C13H19NO4S (P2_1) by r²SCAN+rVV10 -> electron density of states mass 14 m_e, effective density of conduction states at 300 K 1.3e+21 per cm³, distance to the next conduction band 0.00 eV, hole mass 15 m_e, hole density of states mass 9.4 m_e, effective density of valence states at 300 K 7.2e+20 per cm³
K3Y2ScS6 (C2/m) by r²SCAN+rVV10 -> electron density of states mass 1.5 m_e, effective density of conduction states at 300 K 4.7e+19 per cm³, distance to the next conduction band 0.29 eV, hole mass 0.85 m_e, hole density of states mass 1.6 m_e, effective density of valence states at 300 K 5.2e+19 per cm³
NdCdPO (R-3m) by r2SCAN -> electron density of states mass 2.8 m_e, effective density of conduction states at 300 K 1.2e+20 per cm³, distance to the next conduction band 0.55 eV, hole mass 0.50 m_e, hole density of states mass 1.2 m_e, effective density of valence states at 300 K 3.2e+19 per cm³
ZrNI (zirconium nitride iodide) (R-3m) by r²SCAN+rVV10 -> electron density of states mass 2.8 m_e, effective density of conduction states at 300 K 1.2e+20 per cm³, distance to the next conduction band 1.23 eV, hole mass 0.83 m_e, hole density of states mass 1.5 m_e, effective density of valence states at 300 K 4.8e+19 per cm³
CeAc(BO3)2 (C2/c) by r²SCAN+U -> electron density of states mass 7.3 m_e, effective density of conduction states at 300 K 5e+20 per cm³, distance to the next conduction band of its spin 0.01 eV, distance to the conduction bottom of the other spin 0.71 eV, hole density of states mass 21 m_e, effective density of valence states at 300 K 2.4e+21 per cm³
VOF2 (P1) by r²SCAN+U -> electron density of states mass 11 m_e, effective density of conduction states at 300 K 9.1e+20 per cm³, distance to the next conduction band of its spin 0.26 eV, distance to the conduction bottom of the other spin 0.39 eV, hole mass 10 m_e, hole density of states mass 7.7 m_e
Pb2NpS4 (Pbam) by r²SCAN+rVV10 -> electron density of states mass 5.1 m_e, effective density of conduction states at 300 K 2.9e+20 per cm³, distance to the next conduction band of its spin 0.00 eV, distance to the conduction bottom of the other spin 0.65 eV, hole mass 0.51 m_e, hole density of states mass 0.54 m_e
K2Cu2GeBr6 (C2/m) by r²SCAN+rVV10 -> electron density of states mass 0.50 m_e, effective density of conduction states at 300 K 8.7e+18 per cm³, distance to the next conduction band 1.12 eV, hole mass 2.0 m_e, hole density of states mass 3.0 m_e, effective density of valence states at 300 K 1.3e+20 per cm³
CuNiSbSe3 (P2_12_12_1) by r2SCAN -> electron density of states mass 0.78 m_e, effective density of conduction states at 300 K 1.7e+19 per cm³, distance to the next conduction band 0.27 eV, hole mass 0.87 m_e, hole density of states mass 2.7 m_e, effective density of valence states at 300 K 1.1e+20 per cm³
Li3Mg5PbBi3 (R3m) by r²SCAN+rVV10 -> electron density of states mass 0.65 m_e, effective density of conduction states at 300 K 1.3e+19 per cm³, distance to the next conduction band 0.28 eV, hole mass 0.47 m_e, hole density of states mass 1.2 m_e, effective density of valence states at 300 K 3.1e+19 per cm³
C12H9BrO (Cc) by r²SCAN+rVV10 -> electron density of states mass 2.0 m_e, effective density of conduction states at 300 K 7.2e+19 per cm³, distance to the next conduction band 0.39 eV, hole mass 8.7 m_e, hole density of states mass 13 m_e, effective density of valence states at 300 K 1.1e+21 per cm³
ordered Ba1.5Sr0.5CaMoO6 (P-4m2) by r2SCAN -> electron density of states mass 2.0 m_e, effective density of conduction states at 300 K 7.1e+19 per cm³, distance to the next conduction band 0.02 eV, hole mass 2.5 m_e, hole density of states mass 7.6 m_e, effective density of valence states at 300 K 5.3e+20 per cm³